Calculated properties

compound & space group & system & theory & result \\
\hline
wurtzite indium mononitride & #186 & -2.25% biaxial strain parallel to (10-10) & LDA & strain energy 11.22 meV/atom; average in-plane stress (tensile positive) -5.245 GPa \\
Mo4SeTe7 & #156 & - & rev-vdW-DF2 & atomic volume 25.0 Å3/atom \\